First-principles data

formula	symmetry	system	theory	result
cubic Zr3N4	-	temperature: 300, carriers: electrons, doping: 19	DFT-r2SCAN	thermoelectric power factor (PF) anisotropy ratio, best/worst axis, with electron doping optimised for the best axis (AMSET, T = 300 K) 1.0; maximum n-type thermoelectric figure of merit at 300 K for an assumed κL 0.51; deformation potential constant E1 for electrons 0.9 eV; clamped-ion permittivity ε∞ used for AMSET transport calculations 11.2; static dielectric constant used in AMSET 44.0
PdO2	Fd-3m	temperature: 300, carriers: electrons, doping: 19	DFT-r2SCAN	thermoelectric power factor (PF) anisotropy ratio, best/worst axis, with electron doping optimised for the best axis (AMSET, T = 300 K) 1.0; maximum n-type thermoelectric figure of merit at 300 K for an assumed κL 0.95; deformation potential constant E1 for electrons 2.6 eV; clamped-ion permittivity ε∞ used for AMSET transport calculations 7.9; static dielectric constant used in AMSET 11.4; effective polar-optical-phonon (POP) energy 72 meV